Simulation summary

* L12 Ni3Fe (No. 221), Nb_Fe defect, 1 in 8: OFR2 electronic DOS in a window of about ±0.4 eV centered on the Fermi energy 0.774 states/eV per atom, spin polarisation near the Fermi level -52.61 %, total magnetic moment per cell 34.59 μB, largest local magnetic moment (spin contribution) 3.042 μB
* Ra2TeH2, (101)-oriented film, about 8 Å thick (on the ordered crystal's own axes): DFT-HSE06 calculated lowest direct band-gap energy E_dir 2.267 eV
* TiNb2Mo (Fm-3m), (110) surface, 9.1 Å film: DFT-r2SCAN specific surface energy 2.2 J/m2
* CuAgBrCl3 (No. 1): optB88-vdW (remark: doubtful: it includes the strain energy of another functional's geometry) formation energy -0.6 eV per atom